DFT results

Calculations on the reaction cyclo[CH(SiH)CHCHCHCH]* → cyclo[CH(Si)CHCHCHCH]* + H* on Si-terminated TaSi2(10-12) with r²SCAN+rVV10//rev-vdW-DF2 (remark: the same calculation in rev-vdW-DF2 missed its lab check) yield an energy barrier for the surface reaction from the adsorbed initial state of 0.03 eV.

Calculations on the bond-breaking step MoO2Br2* → MoO2Br* + bromine adatom on molybdenum (110) with a preadsorbed NH density of 7.1 nm⁻² (simulation cell of 1.12 nm² in the surface plane) with rev-vdW-DF2 (remark: this method missed its lab check on clean surfaces' barriers; the layer rearranges into a higher form than its reference, and a lower one may exist; the layer has a lower arrangement that the search missed; the search may have missed a lower arrangement of the layer) yield an energy barrier for the surface reaction from the adsorbed initial state of 0.57 eV.

With r²SCAN+rVV10//rev-vdW-DF2, we obtain for the reaction Ru(Me-amd)2(CO)* → Ru(Me-amd)2* + CO* on Ru(0001) (Me-amd: N,N'-dimethylacetamidinate) (remark: the same calculation in rev-vdW-DF2 missed its lab check; an earlier saddle may be higher) an energy barrier for the surface reaction from the adsorbed initial state of 0.40 eV.

With r²SCAN+rVV10//rev-vdW-DF2, we obtain for AlH(CH3)2Br_ad → AlH(CH3)2_ad + Br_ad on Al-terminated γ-TiAl (110) (remark: the same calculation in rev-vdW-DF2 missed its lab check; a bond is so stretched that an adsorbate may be little more than its pieces; the barrier may be far too high, as the path may not begin at the reactant's lowest pose; an earlier saddle may be higher; the slab's lower magnetic state isn't used) an energy barrier for the surface reaction from the adsorbed initial state of 0.69 eV.